Calculated properties

At the HSE12s level, a Fe-on-Cr substitution (Fe_Cr) in tetragonal CrAl3 (I4/mmm) (1 in 8) shows a density of states within about 0.4 eV of the Fermi level of 0.233 states/eV per atom, a spin polarisation near the Fermi level of -3.75 %, a net spin moment of the cell of 0.494 μB and a largest spin moment on one atom of 3.849 μB. According to hybrid DFT (HSE06), a Sr-on-Ir substitution (Sr_Ir) in tetragonal IrO2 (P42/mnm) (1 in 8) has a density of states within about 0.4 eV of the Fermi level of 0.362 states/eV per atom. At the DFT-LDA level, a neutral Si vacancy defect (v_Si) (site 2 of 11) in monoclinic Ge4Si11C (Cm) (32-atom cell) shows a density of states within about 0.4 eV of the Fermi level of 0.158 states/eV per atom. According to HLE17, V5MoSi2 (P-4m2) has a density of states within about 0.4 eV of the Fermi level of 1.189 states/eV per atom.